compound & symmetry & case & functional & remark & result \\
\hline
Sc$_{2}$Ti$_{2}$Ni$_{7}$Pd$_{5}$ & No. 121 & -3% biaxial strain in the (001) plane & DFT (r2SCAN) & - & density of states within about 0.4 eV of the Fermi energy 0.666 states/eV per atom; energy difference ΔE with respect to the unstrained lattice 19.66 meV/atom; average in-plane normal stress (+ tensile, − compressive) -8.358 GPa \\
Cu$_{4}$As$_{6}$N$_{12}$O & No. 217 & at 9 GPa & DFT (PBEsol) & - & density of states within about 0.4 eV of the Fermi energy 0.518 states/eV per atom; spin polarisation in the vicinity of the Fermi level -6.12 %; largest atomic spin magnetic moment 0.114 Bohr magnetons \\
LaMnRuP2 & F222 & - & DFT (PBEsol) & - & density of states within about 0.4 eV of the Fermi energy 0.607 states/eV per atom; configurational energy (I-4m2 ordering taken as zero) -19.19 meV/atom \\
CoCu6Al7 & P2/m & +1.5% biaxial strain in the (001) plane & hybrid DFT (HSE06) & doubtful: the k-mesh, or the interpolation on it, may be too coarse & density of states within about 0.4 eV of the Fermi energy 0.192 states/eV per atom \\
Sc$_{4}$NiPt$_{3}$Cu$_{4}$Sn$_{4}$ & No. 215 & - & DFT (LDA) & - & density of states within about 0.4 eV of the Fermi energy 0.381 states/eV per atom \\
Nb$_{2}$MoWPt$_{2}$Al$_{10}$ & No. 42 & at 10 GPa & DFT (PBEsol) & - & density of states within about 0.4 eV of the Fermi energy 0.423 states/eV per atom \\
Nb$_{2}$AsP & No. 8 & - & DFT (PBEsol) & - & density of states within about 0.4 eV of the Fermi energy 0.274 states/eV per atom \\
VMoP$_{2}$ & No. 156 & - & MS2 & - & density of states within about 0.4 eV of the Fermi energy 0.496 states/eV per atom \\